Calculated properties

PBE run on FeNi6Pt [P4/mmm, #123] finished: lattice parameter a = 3.607 Å, length of lattice vector c = 7.178 Å
PET-OMat-S+D3(BJ) (machine-learned potential) run on (110) H4K4NiPt surface [P4/mmm, #123], 11.4 Å thick finished: surface energy γ = 0.35 J m⁻²
PBEsol run on B4TaZr [P6/mmm, #191], hafnium substitutional on zirconium, 1/4 substitution finished: near-Fermi-level density of states (DOS, window half-width ≈ 0.4 eV) = 0.229 states/eV per atom
PBEsol run on (111) Ru3Sb surface [Pm-3m, #221], 4.5 Å thick finished: near-Fermi-level density of states (DOS, window half-width ≈ 0.2 eV) = 1.617 states/eV per atom
PBE run on (11-20) CSnZr2 MAX phase surface, 5.1 Å thick finished: surface energy γ = 1.86 J m⁻²
PET-OMAD-S (machine-learned potential) run on (11-20) GeSb2Se4 surface [R-3m, #166], 5.7 Å thick (remark: doubtful: the cell's symmetry or starting geometry may have kept it from a lower structure) finished: surface energy γ = 0.25 J m⁻²
rev-vdW-DF2 run on MoTiSe2Te2 [P3m1], neutral Te-on-Ti antisite, 24-atom cell finished: near-Fermi-level density of states (DOS, window half-width ≈ 0.4 eV) = 0.373 states/eV per atom
PBE run on SiO2 (silicon(IV) oxide) [I4_1/amd, #141], nitrogen substitutional on oxygen, N doping level: 12.5% finished: lattice parameter a = 3.558 Å, length of lattice vector c = 8.610 Å, average distance from the dopant site to its 3 nearest neighbors = 1.835 Å, atomic volume change ΔΩ/Ω0 = 1.483 %